protonolysis reaction Rh(CH₂CHCH₂)₃(g) + CH₃OH(g) → Rh(CH₂CHCH₂)₂(CH₃O)(g) + CH₃CHCH₂(g) by transition-state theory with Eckart tunneling on ωB97M-V//ωB97X-D3(BJ) (remark: this method missed its lab check on rates) => log10 of the ratio of reaction rate to collision rate at 100 °C in the high-pressure limit -13.7, log10 of the ratio of reaction rate to collision rate at 200 °C in the high-pressure limit -12.0, log10 of the ratio of reaction rate to collision rate at 300 °C in the high-pressure limit -10.9, log10 of the ratio of reaction rate to collision rate at 400 °C in the high-pressure limit -10.1
amorphous Al2O3 with 7.2 OH per nm², reaction [C6H6N]* + Mo(NtBu)2(NMe2)2 → NMe2* + [C6H6N]Mo(NtBu)2(NMe2) (Mo(NtBu)2(NMe2)2 = bis(tert-butylimido)bis(dimethylamido)molybdenum) at a full inhibitor layer of aniline (bound by aniline + OH* → C6H6N* + H2O; 4.5 per nm²), 1.11 nm² cell, gas at 10 Pa by transition-state theory on HSE06-D3(BJ)//r2SCAN+rVV10 (remark: not checked against measurements; a higher saddle may lie on the way; a surface atom is drawn up, over an unknown barrier; an inhibitor lifts off the surface, over an unknown barrier; from a constrained structure, not a true saddle; includes a rearrangement of the surface; one patch of a glass that a learned potential made; the slab has a lower form; the top may be a constrained point on the way into the layer; with estimated vibrations) => log10 of the reactive sticking probability at 250 °C -36.2
clean Mo(110), reaction MoCl5 → MoCl4* + Cl* at a full inhibitor layer of aniline (bound by aniline → C6H6N* + ½ H2; 2.6 per nm²), less one molecule per cell,, cell footprint 1.54 nm², gas pressure set to 10 Pa by transition-state theory on rev-vdW-DF2//r2SCAN+rVV10 (remark: not checked against measurements; an upper limit; with estimated vibrations) => log10 of the reactive sticking probability at 400 °C 0.0
gas-phase reaction Al(CH3)3 + Si(NH2)4 → Al(NHSi(NH2)3)(CH3)2 + CH4, second reactant: a molecular model of an amino group; surface modeled: silicon nitride by transition-state theory with Eckart tunneling on ωB97M-V//ωB97X-D3(BJ) (remark: not checked against measurements) => log10 of the ratio of reaction rate to collision rate at 100 °C in the high-pressure limit -7.1, log10 of the ratio of reaction rate to collision rate at 200 °C in the high-pressure limit -6.8, log10 of the ratio of reaction rate to collision rate at 300 °C in the high-pressure limit -6.5, log10 of the ratio of reaction rate to collision rate at 400 °C in the high-pressure limit -6.3
amorphous TiO2 with 4.1 OH per nm², reaction C4H10O3P* + H2 → BuPO3H2 + H* at a full inhibitor layer of butylphosphonic acid (bound by BuPO3H2 + OH* → PC4H10O3* + H2O; 3.4 per nm²), 1.46 nm² cell, gas at 10 Pa by transition-state theory on optB88-vdW//r2SCAN+rVV10 (remark: r2SCAN+rVV10 missed its lab check on layers' densities and losses; a lower path may exist; no saddle was found; one patch of a glass that a learned potential made) => log10 of the reactive sticking probability at 250 °C -29.1
the gas-phase oxidative addition Co(CO)2(NO) + SiH2Cl2 → CoH(SiHCl2)(CO)2(NO) by transition-state theory with Eckart tunneling on ωB97M-V//ωB97X-D3(BJ) (remark: this method missed its lab check on rates; in ωB97M-V at 300 °C it's limited by the product's own Gibbs energy, so only an upper bound; spin-contaminated; part of the path wasn't followed, so the barrier may be higher; overstated, as the saddle lies below the reactants; may be far slower at low pressure; the bond is only partly broken in the product) => log10 of the ratio of reaction rate to collision rate at 100 °C in the high-pressure limit -0.3, log10 of the ratio of reaction rate to collision rate at 200 °C in the high-pressure limit -1.4, log10 of the ratio of reaction rate to collision rate at 300 °C in the high-pressure limit -2.3, log10 of the ratio of reaction rate to collision rate at 400 °C in the high-pressure limit -2.8
gas-phase reaction Hf(CH3O)(MeCp)2(CH3) + HOSiH2OSiH2OH → Hf(OSiH2OSiH2OH)(MeCp)2(CH3) + CH3OH, second reactant: a molecular model of a pair of neighbouring silanols; surface modeled: silica by transition-state theory with Eckart tunneling on ωB97M-V//ωB97X-D3(BJ) (remark: not checked against measurements; a proton relay through the neighboring OH wasn't searched, and can be far lower; overstated, as the saddle lies below the reactants) => log10 of the ratio of reaction rate to collision rate at 100 °C in the high-pressure limit -5.7, log10 of the ratio of reaction rate to collision rate at 200 °C in the high-pressure limit -6.4, log10 of the ratio of reaction rate to collision rate at 300 °C in the high-pressure limit -6.8, log10 of the ratio of reaction rate to collision rate at 400 °C in the high-pressure limit -7.1
gas-phase silylation Ni(CH2CHCH2)Cp + Si2H6 → Ni(SiH3)Cp + SiH3CH2CHCH2 by transition-state theory with Eckart tunneling on ωB97M-V//ωB97X-D3(BJ) (remark: not checked against measurements; needs a change of spin, so may be far slower) => log10 of the singlet-channel reaction efficiency k/k_coll at 100 °C in the high-pressure limit -12.4, log10 of the singlet-channel reaction efficiency k/k_coll at 200 °C in the high-pressure limit -10.9, log10 of the singlet-channel reaction efficiency k/k_coll at 300 °C in the high-pressure limit -10.0, log10 of the singlet-channel reaction efficiency k/k_coll at 400 °C in the high-pressure limit -9.2
gas-phase protolysis MoH2Cp2 + HCOOH → MoH(HCOO)Cp2 + H2 by transition-state theory with Eckart tunneling on ωB97M-V//ωB97X-D3(BJ) (remark: this method missed its lab check on rates) => log10 of the ratio of reaction rate to collision rate at 100 °C in the high-pressure limit -23.8, log10 of the ratio of reaction rate to collision rate at 200 °C in the high-pressure limit -19.8, log10 of the ratio of reaction rate to collision rate at 300 °C in the high-pressure limit -17.1, log10 of the ratio of reaction rate to collision rate at 400 °C in the high-pressure limit -15.2
a-Si₃N₄ with an areal density of 4.3 per nm² for NH₂ and 4.3 per nm² for NH, reaction N-H* + Si2Cl6 → N-Si(SiCl3)Cl2* + HCl, cell footprint 1.16 nm², gas pressure set to 10 Pa by transition-state theory on r2SCAN+rVV10 (remark: this method missed its lab check on sticking probabilities; its edge-sharing tetrahedra may be unusually reactive; one patch of a glass that a learned potential made; the slab has a lower form) => log10 of the reactive sticking probability at 250 °C -1.7
clean W(110), reaction HfCp(NMe2)3 → C11H22HfN3* + H* (by C-H scission; HfCp(NMe2)3 = (cyclopentadienyl)tris(dimethylamido)hafnium) at a full inhibitor layer of CF3COOH (bound by CF3COOH → C2OF3* + O* + ½ H2; 3.4 per nm²), less one molecule per cell,, cell footprint 1.48 nm², gas pressure set to 10 Pa by transition-state theory on rev-vdW-DF2//r2SCAN+rVV10 (remark: not checked against measurements; with estimated vibrations) => log10 of the reactive sticking probability at 250 °C 0.0
amorphous SiO₂ with 4.1×10¹⁴ OH/cm², reaction [C4H12NSi]* + Mo(C6H6)2 → [C4H12NSi]Mo(C6H6)* + C6H6 at a full inhibitor layer of bis(dimethylamino)dimethylsilane (bound by SiMe2(NMe2)2 + H* → SiC4H12N* + C2H7N; 2.1 per nm²), cell footprint 1.45 nm², gas pressure set to 10 Pa by transition-state theory on rev-vdW-DF2//r2SCAN+rVV10 (remark: not checked against measurements; a structure isn't fully relaxed; from a constrained structure, not a true saddle; one patch of a glass that a learned potential made; the slab has a lower form; with estimated vibrations) => log10 of the reactive sticking probability at 250 °C -19.8
TiN(100) (clean surface), reaction Mo(C6H6)2 → C12H11Mo* + H* (by C-H scission, on the surface's metal atoms) at a full inhibitor layer of bis(dimethylamino)dimethylsilane (bound by SiMe2(NMe2)2 → SiC4H12N* + C2H6N*; 1.1 per nm²), less one molecule per cell,, cell footprint 1.78 nm², gas pressure set to 10 Pa by transition-state theory on rev-vdW-DF2//r2SCAN+rVV10 (remark: not checked against measurements; a structure isn't fully relaxed; its electronic state is in doubt; with estimated vibrations) => log10 of the reactive sticking probability at 250 °C -11.5
gas-phase oxidative addition of NH₃ to Ir(acac) giving IrH(acac)(NH₂), acac: acetylacetonate by transition-state theory with Eckart tunneling on ωB97M-V//ωB97X-D3(BJ) (remark: this method missed its lab check on rates; in ωB97M-V at 300 °C it's limited by collisions, so only an upper bound; overstated, as the saddle lies below the reactants; may be far slower at low pressure) => log10 of the ratio of reaction rate to collision rate at 100 °C in the high-pressure limit 0.0, log10 of the ratio of reaction rate to collision rate at 200 °C in the high-pressure limit 0.0, log10 of the ratio of reaction rate to collision rate at 300 °C in the high-pressure limit 0.0, log10 of the ratio of reaction rate to collision rate at 400 °C in the high-pressure limit 0.0
clean Ru(0001), reaction [C4H11O3P]* + Ru(PhEt)(Et-chd) → [C4H11O3P]Ru(PhEt)* + Et-chd (Ru(PhEt)(Et-chd) = (1-ethyl-1,4-cyclohexadiene)(ethylbenzene)ruthenium) at a full inhibitor layer of butylphosphonic acid (bound by BuPO3H2 → PC4H10O3* + ½ H2; 5.7 per nm²), cell footprint 1.57 nm², gas pressure set to 10 Pa by transition-state theory on rev-vdW-DF2//r2SCAN+rVV10 (remark: not checked against measurements; from a constrained structure, not a true saddle; its electronic state is in doubt; the reference layer relaxed to a lower form; with estimated vibrations) => log10 of the reactive sticking probability at 250 °C -66.4
amorphous HfO₂ with 6.7×10¹⁴ OH/cm², reaction O-H* + ZrCp(NMe2)3 → O-Zr(C5H5)(NMe2)2* + HNMe2 (ZrCp(NMe2)3 = (cyclopentadienyl)tris(dimethylamido)zirconium), cell footprint 1.19 nm², gas pressure set to 10 Pa by transition-state theory on optB88-vdW//r2SCAN+rVV10 (remark: r2SCAN+rVV10 missed its lab check on sticking probabilities; an upper limit; no saddle was found; one patch of a glass that a learned potential made) => log10 of the reactive sticking probability at 250 °C 0.0
gas-phase formation of Ni(CH₂CHCH₂)Cl and Al(CH₂CHCH₂)Cl₂ from Ni(CH₂CHCH₂)₂ and AlCl₃ via ligand exchange by transition-state theory with Eckart tunneling on ωB97M-V//ωB97X-D3(BJ) (remark: not checked against measurements; in ωB97M-V at 300 °C it's limited by the products' separation, so only an upper bound; a lower saddle may exist; overstated, as the saddle lies below the reactants) => log10 of the ratio of reaction rate to collision rate at 100 °C in the high-pressure limit -12.8, log10 of the ratio of reaction rate to collision rate at 200 °C in the high-pressure limit -9.6, log10 of the ratio of reaction rate to collision rate at 300 °C in the high-pressure limit -7.6, log10 of the ratio of reaction rate to collision rate at 400 °C in the high-pressure limit -6.1
the gas-phase reaction HCl + Si(OCH3)(OSiH3)3 → Si(OH)(OSiH3)3 + CH3Cl, second reactant: a molecular model of a methoxy group; surface modeled: silica by transition-state theory with Eckart tunneling on ωB97M-V//ωB97X-D3(BJ) (remark: not checked against measurements) => log10 of the ratio of reaction rate to collision rate at 100 °C in the high-pressure limit -36.8, log10 of the ratio of reaction rate to collision rate at 200 °C in the high-pressure limit -30.0, log10 of the ratio of reaction rate to collision rate at 300 °C in the high-pressure limit -25.5, log10 of the ratio of reaction rate to collision rate at 400 °C in the high-pressure limit -22.4
gas-phase ligand substitution of NbI₅ with SiH₃N(CH₃)₂, giving Nb(N(CH₃)₂)I4 and releasing SiH₃I by transition-state theory with Eckart tunneling on ωB97M-V//ωB97X-D3(BJ) (remark: not checked against measurements) => log10 of the ratio of reaction rate to collision rate at 100 °C in the high-pressure limit -13.8, log10 of the ratio of reaction rate to collision rate at 200 °C in the high-pressure limit -12.5, log10 of the ratio of reaction rate to collision rate at 300 °C in the high-pressure limit -11.6, log10 of the ratio of reaction rate to collision rate at 400 °C in the high-pressure limit -10.9
gas-phase formation of HfHCl₃ and SiCl(CH₃)₃ from HfCl₄ and SiH(CH₃)₃ via ligand exchange by transition-state theory with Eckart tunneling on ωB97M-V//ωB97X-D3(BJ) (remark: not checked against measurements) => log10 of the ratio of reaction rate to collision rate at 100 °C in the high-pressure limit -18.3, log10 of the ratio of reaction rate to collision rate at 200 °C in the high-pressure limit -15.6, log10 of the ratio of reaction rate to collision rate at 300 °C in the high-pressure limit -13.8, log10 of the ratio of reaction rate to collision rate at 400 °C in the high-pressure limit -12.5
the gas-phase ligand exchange BCl3 + BH3 → BHCl2 + BH2Cl by transition-state theory with Eckart tunneling on ωB97M-V//ωB97X-D3(BJ) (remark: not checked against measurements; overstated, as the saddle lies below the reactants) => log10 of the ratio of reaction rate to collision rate at 100 °C in the high-pressure limit -3.1, log10 of the ratio of reaction rate to collision rate at 200 °C in the high-pressure limit -3.2, log10 of the ratio of reaction rate to collision rate at 300 °C in the high-pressure limit -3.3, log10 of the ratio of reaction rate to collision rate at 400 °C in the high-pressure limit -3.4
protonolysis reaction AlH(CH₃)₂(g) + N₂H₄(g) → Al(NH₂NH)(CH₃)₂(g) + H₂(g) by transition-state theory with Eckart tunneling on ωB97M-V//ωB97X-D3(BJ) (remark: this method missed its lab check on rates) => log10 of the ratio of reaction rate to collision rate at 100 °C in the high-pressure limit -5.6, log10 of the ratio of reaction rate to collision rate at 200 °C in the high-pressure limit -5.5, log10 of the ratio of reaction rate to collision rate at 300 °C in the high-pressure limit -5.3, log10 of the ratio of reaction rate to collision rate at 400 °C in the high-pressure limit -5.2
gas-phase reaction MoOCl4 + Si(NH2)(OSiH3)3 → MoO(NH2)Cl3 + SiCl(OSiH3)3, second reactant: a molecular model of an amino group on oxide; surface modeled: silicon oxynitride by transition-state theory with Eckart tunneling on ωB97M-V//ωB97X-D3(BJ) (remark: not checked against measurements) => log10 of the ratio of reaction rate to collision rate at 100 °C in the high-pressure limit -10.9, log10 of the ratio of reaction rate to collision rate at 200 °C in the high-pressure limit -10.4, log10 of the ratio of reaction rate to collision rate at 300 °C in the high-pressure limit -10.1, log10 of the ratio of reaction rate to collision rate at 400 °C in the high-pressure limit -9.8
silyl-transfer reaction Al(CH₃)₂Cl + SiHCl₃ → Al(SiCl₃)(CH₃)₂ + HCl in the gas phase by transition-state theory with Eckart tunneling on ωB97M-V//ωB97X-D3(BJ) (remark: not checked against measurements) => log10 of the ratio of reaction rate to collision rate at 100 °C in the high-pressure limit -28.2, log10 of the ratio of reaction rate to collision rate at 200 °C in the high-pressure limit -23.4, log10 of the ratio of reaction rate to collision rate at 300 °C in the high-pressure limit -20.2, log10 of the ratio of reaction rate to collision rate at 400 °C in the high-pressure limit -18.0
gas-phase protolysis Rh(C2H4)2Cp + HCl → Rh(C2H4)2Cl + CpH by transition-state theory with Eckart tunneling on ωB97M-V//ωB97X-D3(BJ) (remark: this method missed its lab check on rates; a lower saddle may exist) => log10 of the ratio of reaction rate to collision rate at 100 °C in the high-pressure limit -19.0, log10 of the ratio of reaction rate to collision rate at 200 °C in the high-pressure limit -15.9, log10 of the ratio of reaction rate to collision rate at 300 °C in the high-pressure limit -13.8, log10 of the ratio of reaction rate to collision rate at 400 °C in the high-pressure limit -12.4
hydroxylated m-ZrO₂(1̄11) with 4.5 bridging OH/nm², reaction O-H* + MoCl5 → O-MoCl4* + HCl at a full inhibitor layer of acetylacetone (enol) (bound by Hacac + OH* → C5H7O2* + H2O; 3.0 per nm²), cell footprint 1.33 nm², gas pressure set to 10 Pa by transition-state theory on rev-vdW-DF2//r2SCAN+rVV10 (remark: not checked against measurements; an unconfirmed saddle; with estimated vibrations) => log10 of the reactive sticking probability at 400 °C -16.4
bare NiSi(010) surface, indexed in Pnma with b as the shortest axis, reaction MoCl5 → MoCl4* + Cl* at a full inhibitor layer of (dimethylamino)trimethylsilane (bound by SiMe3(NMe2) → SiC5H14N* + ½ H2; 0.9 per nm²), cell footprint 1.13 nm², gas pressure set to 10 Pa by transition-state theory on optB88-vdW//r2SCAN+rVV10 (remark: not checked against measurements; an unconfirmed saddle; the slab has a lower form; with estimated vibrations) => log10 of the reactive sticking probability at 400 °C 0.0
gas-phase ligand exchange Al(CH3CH(CH3)O)(CH3)2 + SiH2Cl2 → Al(CH3CH(CH3)O)(CH3)Cl + SiH2ClCH3 by transition-state theory with Eckart tunneling on ωB97M-V//ωB97X-D3(BJ) (remark: not checked against measurements) => log10 of the ratio of reaction rate to collision rate at 100 °C in the high-pressure limit -16.7, log10 of the ratio of reaction rate to collision rate at 200 °C in the high-pressure limit -14.6, log10 of the ratio of reaction rate to collision rate at 300 °C in the high-pressure limit -13.3, log10 of the ratio of reaction rate to collision rate at 400 °C in the high-pressure limit -12.3
gas-phase formation of IrH(CO)₃ and CH₂CHCH₂SiH₂SiH₃ from Ir(CH₂CHCH₂)(CO)₃ and Si₂H₆ via ligand exchange by transition-state theory with Eckart tunneling on ωB97M-V//ωB97X-D3(BJ) (remark: not checked against measurements; part of the path wasn't followed, so the barrier may be higher; one step's saddle wasn't found in DFT) => log10 of the ratio of reaction rate to collision rate at 100 °C in the high-pressure limit -17.8, log10 of the ratio of reaction rate to collision rate at 200 °C in the high-pressure limit -15.1, log10 of the ratio of reaction rate to collision rate at 300 °C in the high-pressure limit -13.4, log10 of the ratio of reaction rate to collision rate at 400 °C in the high-pressure limit -12.2
gas-phase abstraction Ru(cymene)(chd) + H → Ru(cyclo[CH2CHCHCHCHCH])(cymene) + H2, chd: 1,3-cyclohexadiene, cymene: p-cymene by transition-state theory with Eckart tunneling on ωB97M-V//ωB97X-D3(BJ) (remark: not checked against measurements) => log10 of the ratio of reaction rate to collision rate at 100 °C in the high-pressure limit -4.3, log10 of the ratio of reaction rate to collision rate at 200 °C in the high-pressure limit -4.0, log10 of the ratio of reaction rate to collision rate at 300 °C in the high-pressure limit -3.7, log10 of the ratio of reaction rate to collision rate at 400 °C in the high-pressure limit -3.5
protonolysis reaction TaBr₅(g) + CH₃OH(g) → Ta(CH₃O)Br₄(g) + HBr(g) by transition-state theory with Eckart tunneling on ωB97M-V//ωB97X-D3(BJ) (remark: this method missed its lab check on rates; overstated, as the saddle lies below the reactants) => log10 of the ratio of reaction rate to collision rate at 100 °C in the high-pressure limit -3.5, log10 of the ratio of reaction rate to collision rate at 200 °C in the high-pressure limit -3.8, log10 of the ratio of reaction rate to collision rate at 300 °C in the high-pressure limit -4.0, log10 of the ratio of reaction rate to collision rate at 400 °C in the high-pressure limit -4.1
protonolysis reaction SiBr₄(g) + HCOOH(g) → SiBr₃OCHO(g) + HBr(g) by transition-state theory with Eckart tunneling on ωB97M-V//ωB97X-D3(BJ) (remark: this method missed its lab check on rates; part of the path wasn't followed, so the barrier may be higher) => log10 of the ratio of reaction rate to collision rate at 100 °C in the high-pressure limit -15.9, log10 of the ratio of reaction rate to collision rate at 200 °C in the high-pressure limit -13.7, log10 of the ratio of reaction rate to collision rate at 300 °C in the high-pressure limit -12.2, log10 of the ratio of reaction rate to collision rate at 400 °C in the high-pressure limit -11.2